formula & space group & method & result \\
\hline
SrV2O5 & Pmmn & r2SCAN+U & free energy of adsorbed OH -0.62 eV; overpotential of oxygen evolution 1.73 V; free energy of the step from OH to O 0.16 eV \\
orthorhombic FeGaO3 & Pna21 & r2SCAN+U & free energy of adsorbed OH 0.19 eV; overpotential of oxygen evolution 0.81 V; free energy of the step from OH to O 2.04 eV \\
Sr2MnMoO6 & P21/c & r2SCAN+U & free energy of adsorbed OH -0.91 eV; overpotential of oxygen evolution 1.02 V; free energy of the step from OH to O 1.37 eV; distance from 1.6 eV of the free energy of the step from OH to O 0.23 eV \\
Ca2CrO4 & Pna21 & r2SCAN+U & free energy of adsorbed OH -0.25 eV; overpotential of oxygen evolution 0.95 V; free energy of the step from OH to O 1.51 eV; distance from 1.6 eV of the free energy of the step from OH to O 0.09 eV \\